Simulation summary

According to r2SCAN, for the best-conducting or the mean polarisation, Bi5Se8 (F-43m) (remark: above a zero of ε1 at 0.12 eV that is too damped to count) has a lowest plasmon excitation energy (polarization-averaged or polarized along the best-conducting direction) of 7.88 eV. At the r2SCAN, for the best-conducting or the mean polarisation level, Ti4CoAg (P4/mmm) (remark: above a zero of ε1 at 0.45 eV that is too damped to count) shows a lowest plasmon excitation energy (polarization-averaged or polarized along the best-conducting direction) of 12.46 eV. According to r2SCAN+rVV10, for the best-conducting or the mean polarisation, NaCd2 (P6/mmm) has a lowest plasmon excitation energy (polarization-averaged or polarized along the best-conducting direction) of 7.95 eV. At the r2SCAN, for the best-conducting or the mean polarisation level, zirconium monosulfide (P4/nmm) (wavelength: 930, thickness: 10) shows a lowest plasmon excitation energy (polarization-averaged or polarized along the best-conducting direction) of 3.57 eV. At the r2SCAN+rVV10, for the best-conducting or the mean polarisation level, Ta13W3 (Amm2) (remark: above a zero of ε1 at 2.00 eV that is too damped to count) shows a lowest plasmon excitation energy (polarization-averaged or polarized along the best-conducting direction) of 22.95 eV. According to r2SCAN, for the best-conducting or the mean polarisation, Zr6In2N (Fm-3m) (remark: above a zero of ε1 at 0.28 eV that is too damped to count) has a lowest plasmon excitation energy (polarization-averaged or polarized along the best-conducting direction) of 14.99 eV. According to r2SCAN, for the best-conducting or the mean polarisation, Ir$_{2}$HfSi (Pnma) (remark: above a zero of ε1 at 0.90 eV that is too damped to count) has a lowest plasmon excitation energy (polarization-averaged or polarized along the best-conducting direction) of 23.73 eV. According to r2SCAN, for the best-conducting or the mean polarisation, Sc$_{4}$GeSe$_{3}$ (I4/mmm) (remark: above a zero of ε1 at 1.33 eV that is too damped to count) has a lowest plasmon excitation energy (polarization-averaged or polarized along the best-conducting direction) of 18.26 eV. According to r2SCAN, for the best-conducting or the mean polarisation, La$_{3}$ZnGa$_{2}$ (P$\bar{3}$m1) (remark: above a zero of ε1 at 0.62 eV that is too damped to count) has a lowest plasmon excitation energy (polarization-averaged or polarized along the best-conducting direction) of 12.31 eV. At the r2SCAN, for the best-conducting or the mean polarisation level, Sc$_{2}$Hf$_{2}$N$_{3}$ (C2/m) (remark: above a zero of ε1 at 3.55 eV that is too damped to count) shows a lowest plasmon excitation energy (polarization-averaged or polarized along the best-conducting direction) of 16.69 eV. At the PBEsol, for the best-conducting or the mean polarisation level, La$_{4}$In$_{2}$O (I4/mmm) (wavelength: 633, thickness: 10) (remark: above a zero of ε1 at 1.08 eV that is too damped to count) shows a lowest plasmon excitation energy (polarization-averaged or polarized along the best-conducting direction) of 10.74 eV. According to r2SCAN, for the best-conducting or the mean polarisation, Ca$_{3}$Pt$_{4}$Zn$_{7}$ (C2/m) (remark: above a zero of ε1 at 7.03 eV that is too damped to count) has a lowest plasmon excitation energy (polarization-averaged or polarized along the best-conducting direction) of 11.95 eV. According to r2SCAN, for the best-conducting or the mean polarisation, Ru$_{2}$CuAl$_{3}$ (P$\bar{3}$m1) (remark: above a zero of ε1 at 1.34 eV that is too damped to count) has a lowest plasmon excitation energy (polarization-averaged or polarized along the best-conducting direction) of 20.96 eV. At the r2SCAN, for the best-conducting or the mean polarisation level, Y$_{3}$Al (P6$_{3}$/mmc) (remark: above a zero of ε1 at 0.83 eV that is too damped to count) shows a lowest plasmon excitation energy (polarization-averaged or polarized along the best-conducting direction) of 12.57 eV. At the r2SCAN, for the best-conducting or the mean polarisation level, V$_{2}$BC (Cmcm) (remark: above a zero of ε1 at 1.04 eV that is too damped to count) shows a lowest plasmon excitation energy (polarization-averaged or polarized along the best-conducting direction) of 12.01 eV. At the r2SCAN+rVV10, for the best-conducting or the mean polarisation level, Ba$_{6}$Bi$_{3}$O$_{2}$ (I4/mmm) shows a lowest plasmon excitation energy (polarization-averaged or polarized along the best-conducting direction) of 1.01 eV.